Computed values

Ni2Si [Pnma], Ga migration by the interstitial mechanism, axes b < a < c by RPBE on r2SCAN geometries (remark: not checked against measurements) => ΔE (true interstitial − most stable form, on a host atom's site) 0.89 eV